tetragonal cesium gold bismuth iodide Cs$_{2}$AuBiI$_{6}$ in P4/mmm, #123 | DFT-PBEsol (remark: doubtful: it includes the strain energy of another functional's geometry) | E$_{f}$: -0.9 eV per atom